Computed values

| Compound | Space group | System | Method | Remark | Result |
|---|---|---|---|---|---|
| gas-phase dissociative ionization e⁻ + PdCp → Pd⁺ + Cp + 2 e⁻ | - | - | B2GP-PLYP-D3(BJ)//ωB97X-D3(BJ) | not checked against measurements; a structure keeps a stray imaginary mode | thermochemical threshold energy at 0 K 10.21 eV |
| Na interstitial in a-ZnSnO3 | - | electron chemical potential at midgap | HSE06 on r2SCAN geometries | not checked against measurements; a learned potential made the glass | most stable charge state 1 e |
| amorphous TiO2 with 4.1 OH per nm² | - | reaction O-H* + HfCl4 → O-HfCl3* + HCl at a full inhibitor layer of acetylacetone (enol) (bound by Hacac + OH* → C5H7O2* + H2O; 2.0 per nm²), 1.46 nm² cell | optB88-vdW//r2SCAN+rVV10 | not checked against measurements; one patch of a glass that a learned potential made | transition-state energy (relative to the separated reactants) -1.21 eV; activation barrier (from the adsorbed state) 0.71 eV; shift of the transition-state energy by the inhibitor (inhibited less uninhibited surface, each at its best site) 0.17 eV; reaction energy (from the separated reactants to the adsorbed products) -1.54 eV; reaction energy (from the separated reactants to the separated products) -1.05 eV |
| a free-standing (111) film of 5 cation layers cut from cubic P-43m ZrO2 | - | at -1.5% biaxial strain, bare, held to its symmetry | one-shot HSE06 on r2SCAN+rVV10 orbitals and geometries | this method missed its lab check; keeps its phase only while its symmetry is held; the k-mesh can miss a band edge | ionisation energy (from the bulk band edge, polarization's positive face) 8.41 eV; ionisation energy (from the bulk band edge, polarization's negative face) 8.49 eV |
| amorphous InZnO_x (In/Zn = 1/2) | - | H atom (neighbours Zn at 1.71 Å (which has 5 O), Zn at 1.72 Å (4 O); nearest O at 2.49 and 2.55 Å) at an O vacancy holding two H (charge 0; as two H on metals; the missing O was bonded to 2 In and 2 Zn; nearest metals Zn at 1.9 Å, In at 2.1 Å, In at 2.2 Å, Zn at 3.0 Å and Zn at 3.3 Å) | r²SCAN | such values missed their lab check, which had only other elements; a learned potential made the glass; the sign means little, as η is near 1 | quadrupole coupling C_Q of ²H 0.035 MHz; field-gradient asymmetry η 0.98 |
| the gas-phase silylation Pt(MeCp)(CH3)3 + SiH2Cl2 → Pt(SiHCl2)(MeCp)(CH3)2 + CH4 | - | - | r2SCAN-D4 on a saddle from the learned potential OrbMol-v2 | not checked against measurements; DFT didn't confirm this saddle | transition-state electronic energy relative to the separated reactants (singlet path, step 1 of 2) 99.3 kJ/mol |
| amorphous Ga-Zn oxide (Ga:Zn = 5:1) | - | O atom (neighbours Ga at 1.82 Å (which has 4 O), Ga at 1.97 Å (6 O), Ga at 2.01 Å (4 O); 2.64 Å from the defect) at an O vacancy (charge +1; the missing O was bonded to 3 Ga; nearest metals Ga at 1.9 Å, Ga at 2.1 Å, Ga at 2.2 Å, Zn at 2.9 Å and Ga at 3.0 Å) | r²SCAN | a learned potential made the glass; it may ionize in a larger cell; this form is never the stable one in HSE06 | net s spin on the atom (in its PAW sphere) 0.010 electrons; net p spin on the atom (in its PAW sphere) 0.043 electrons |
| reaction IrCl(CO)3* + AlCl2* → Ir(CO)3* + AlCl3* on the Al/Ir-terminated IrAl(110) surface | - | - | r2SCAN+rVV10//rev-vdW-DF2 | the same calculation in rev-vdW-DF2 missed its lab check; only an estimate, as no saddle converged | activation barrier from the separately adsorbed reactants 0.10 eV |
| polar orthorhombic HfO2 with C substituting for 3.12% of the cations | - | stress-free, one Hf31CO64 SQS, monodomain, 1 = long axis, 3 = polarization direction with fluorite as the nonpolar reference | r2SCAN+rVV10 | not checked against measurements | piezoelectric constant d33 -1.3 pm/V; piezoelectric constant d31 -2.5 pm/V; piezoelectric constant d32 -1.9 pm/V; piezoelectric constant d15 -2.4 pm/V; piezoelectric constant d24 5.9 pm/V; piezoelectric constant d33,f of a clamped film (along c) -2.68 pm/V |
| one W atom on free-standing monolayer 1H-WSe2 with one W vacancy | - | - | r2SCAN+rVV10 | this method missed its lab check | binding energy (at its deepest site, against the free atom, positive if bound) 13.92 eV; energy relative to bulk W (at its deepest site) -5.56 eV; energy relative to an adatom on the pristine sheet (at its deepest site) -12.73 eV |
| formation of [NbOCl(OH)4]²⁻(aq) and H⁺(aq) from [NbOCl(OH)3(H2O)]⁻(aq) | - | - | ωB97M-V/SMD//B3LYP-D4 with 12 explicit outer waters plus a DLPNO-CCSD(T) correction found without them | the same calculation in ωB97M-V/SMD missed its lab check; the method's mean absolute error on like measurements is 1.9 log units; a species often fell apart among outer waters | pKa at 25 °C 10.0 |
| splitting of GaCl3(OH2)⁺ in vacuum into neutral GaCl3 and the H2O cation | - | - | ωB97M-V//ωB97X-D3(BJ) | not checked against measurements | dissociation energy at 0 K 2.83 eV |
| polar o-phase of HfO2 (Pca2₁) | - | lattice-matched to the polar phase's (001) plane under +2% biaxial strain, in its own preferred orientation by energy | HSE06 on r2SCAN+rVV10 geometries | not checked against measurements | calculated band gap 6.11 eV |
| Ti(CH3CH(CH2)CH3)Br3* → TiBr3* + CH3CH(CH2)CH3* on the Al-terminated Al3Ti(110) surface | - | - | optB88-vdW//rev-vdW-DF2 | this method puts whole depositions too far uphill; the program warned about an electronic state | reaction energy (each species adsorbed separately) 0.12 eV |
| trigonal Ni2Al3 | P-3m1 | Al_i | r2SCAN + defect scattering theory | not checked against measurements | residual resistivity in the dilute limit (averaged over directions) 4.68 μΩ cm per at.%; residual resistivity in the dilute limit (along a) 3.71 μΩ cm per at.%; residual resistivity in the dilute limit (along c) 6.61 μΩ cm per at.% |
| Mo adatom on Mo/Si-terminated A15 Mo3Si(211) | - | lowest-energy termination, no surface reconstruction | r²SCAN | not checked against measurements; this ideal face wouldn't be stable in equilibrium | Vineyard attempt frequency (along [01-1]) 5.0 THz; magnitude of the saddle's imaginary frequency (along [01-1]) 1.3 THz |
| a-Si3N4 slab terminated by NH2 (4.3 nm⁻²) and NH (4.3 nm⁻²) | - | reaction N-H* + Hf(NMe2)4 → N-Hf(NMe2)3* + HNMe2 (Hf(NMe2)4 = tetrakis(dimethylamido)hafnium) at a full inhibitor layer of methanesulfonic acid (bound by MeSO3H + NH2* → CH3SO3* + NH3; 3.4 per nm²), less one molecule per cell,, 1.16 nm² periodic slab, gas held at 10 Pa | transition-state theory on rev-vdW-DF2//r2SCAN+rVV10 | not checked against measurements; its edge-sharing tetrahedra may be unusually reactive; one patch of a glass that a learned potential made; the slab has a lower form; with estimated vibrations | log10 of the net rate per site in s⁻¹, ignoring competing reactions (150 °C) -15.8; log10 of the net rate per site in s⁻¹, ignoring competing reactions (250 °C) -14.2; log10 of the net rate per site in s⁻¹, ignoring competing reactions (350 °C) -13.2 |
| gaseous Ru(CO)4 | - | - | PBE0-D3(BJ) | - | dipole moment 1.16 D; HOMO energy -6.58 eV; calculated HOMO-LUMO gap 3.65 eV; zero-point energy 86.7 kJ/mol; standard entropy at 298 K 408 J/(mol K); harmonic wavenumber of the strongest infrared band 2101 cm-1 |
| adsorbate-free Cu(111) | - | reaction SiH4 → SiH3* + H* (dissociative adsorption), A = 0.88 nm² per surface cell | transition-state theory on RPBE//r2SCAN+rVV10 | r2SCAN+rVV10 missed its lab check on barriers | log10 of the rate of crossing the barrier in s⁻¹ (from the gas at 1 Torr, per free site, 300 °C) -1.0; log10 of the rate of crossing the barrier in s⁻¹ (from the gas at 1 Torr, per free site, 400 °C) -0.4 |
| gas-phase ion-pair formation e⁻ + EtOH → OEt⁺ (rearranged) + H⁻ + e⁻ | - | parent molecule: ethanol | r2SCAN-D4//ωB97X-D3(BJ) | not checked against measurements | thermochemical threshold energy at 0 K 9.88 eV |
| interstitial H in amorphous In-Ga-Zn oxide (In:Ga:Zn = 2:3:1) | - | 174-atom sample no. 5 | r2SCAN + transition-state theory | a learned potential made the glass; the activation energy is too high, to judge by measurements | activation energy of the defect's diffusivity (charge +1, 100 to 400 °C) 1.59 eV; log10 of the diffusivity's Arrhenius prefactor in cm²/s (charge +1, 100 to 400 °C) -0.9 |
| amorphous phase of In-Ga-Zn-O with 5:1:6 cation stoichiometry | - | O atom (bonded to 2 In and 1 Zn; 2.86 Å from the defect) at interstitial H (charge -1; as a hydroxyl; nearest metals In at 2.6 Å, Zn at 2.6 Å, In at 2.7 Å, Zn at 2.7 Å and In at 2.8 Å) | LAK on r2SCAN geometries | such values missed their lab check; a learned potential made the glass; the structure isn't a minimum in HSE06; it may ionize in a larger cell; metals trap two of the electrons, and in HSE06 such forms are almost never as stable as charge +1 | quadrupole coupling C_Q of ¹⁷O 4.29 MHz |
| one B atom filling a monovacancy 4.3 Å beneath the Rh(111) surface | - | B moves off-site on relaxation | r2SCAN+rVV10 on rescaled rev-vdW-DF2 geometries | the same calculation in rev-vdW-DF2 missed its lab check on pure metals; the slab may have a lower magnetic state | substitution energy (B taken from gaseous BH3 minus 3/2 H2, Rh returned to solid Rh) 0.26 eV |
| gaseous MoI4 | - | name: molybdenum tetraiodide | ωB97M-V without VV10//ωB97X-D3(BJ) | not checked against measurements | mean static electronic polarizability 29.2 Å³ |